Fe3O5 in C2/c; r2SCAN+U; K0: 186 GPa
RbAlO2 in Pbca, temperature: 300; Boltzmann equation in PET-MAD, on a structure that the potential relaxed and DFT didn't; coherence (tunnelling) conductivity normalised to total κL at 300 K (BTE, MLIP force constants): 55.33 %; four-phonon scattering fraction for heat-carrying phonons at 300 K (BTE, MLIP): 15.6 %; thermal-conductivity-weighted median phonon mean free path at 300 K from the BTE with a machine-learning interatomic potential: 1.4 nm; a-axis lattice thermal conductivity at 300 K (BTE, machine-learned potential): 1.77 W m-1 K-1; bb component of the lattice thermal conductivity tensor at 300 K (BTE with MLIP force constants): 2.06 W m-1 K-1; c-axis lattice thermal conductivity at 300 K from the Boltzmann transport equation with a machine-learned potential: 1.95 W m-1 K-1
Cd5Ga2S5Sb2 in Imm2, (172) surface; r2SCAN+rVV10; surface energy γ: 0.55 J m-2
RhSeSi in Pbca; r2SCAN+rVV10; max. principal κL (300 K, BTE, r2SCAN): 23.69 W m-1 K-1
Ge2Ir3Te in P2_1/c; DFT-LDA; shear modulus of elasticity: 67 GPa; E: 180 GPa
AsHgP in Pna2_1, (110) surface; r²SCAN; ionization potential (IP): 4.82 eV
Ag5NaO9Si3 in P2_1/c; r²SCAN; average volume per atom: 13.8 Å³ per atom
Os3PtSb12Yb in R-3, (02-21) surface; r²SCAN; surface energy γ: 0.95 J m-2
KSnSb in P63mc, temperature: 600, bands: hse06, carriers: electrons, doping: 19; AMSET without the carriers' screening of phonons (r2SCAN's bands fitted to HSE06's, with spin-orbit coupling); AMSET-calculated electron mobility μe at 600 K: 98 cm²/Vs; electron mobility μe at 600 K along the second-highest-mobility axis (AMSET): 113 cm²/Vs; fraction of electron scattering due to polar phonons in the pure crystal at 600 K: 87 %; inverse electron lifetime due to polar phonons in the impurity-free crystal at 600 K: 65.0 per ps; μe (n = 10¹⁹ cm⁻³, 600 K, AMSET): 84 cm²/Vs; electrical conductivity σ calculated with AMSET for 10¹⁹ cm⁻³ electron doping at 600 K: 134 S/cm
Al3Fe4 in I4/mmm; r2SCAN, at 300 K with vibrations; vibrationally corrected r²SCAN volume at 300 K: 12.88 Å³ per atom
Br2Cd4PSb in Pc; r2SCAN+rVV10; E_f: -0.40 eV/atom
MnO5SiTi in P-1; r2SCAN+U (remark: without LO-TO splitting); highest-frequency Γ mode without LO–TO splitting: 993 cm-1
BBeHf2 in Amm2; r²SCAN; E_f: -0.46 eV/atom
FeMo2O4 in I4_1/amd; r2SCAN+U (remark: the magnetic order is undecided); maximum local magnetic moment: 3.37 Bohr magnetons; μ_0M_s: 0.00 T
CoO8Ta2Ti in Immm; r2SCAN+U; E_f: -2.90 eV/atom
Cs3Rb5(SH)4I4 in P4; r2SCAN+rVV10; E_f: -1.24 eV/atom